Computed values

| Crystal | Symmetry | Case | Method | Remark | Result |
|---|---|---|---|---|---|
| LaSi2NbO8 | I-4m2 | - | GGA-PBEsol | - | computed width of the largest electronic gap close to E_F 2.373 eV; computed HOMO-LUMO energy gap ΔE_HL 2.373 eV |
| Ru2Ir | C2/m | (001) surface, 12.5 Å film | vdW-DF-cx | doubtful: it includes the strain energy of another functional's geometry | E_surf 3.8 J/m² |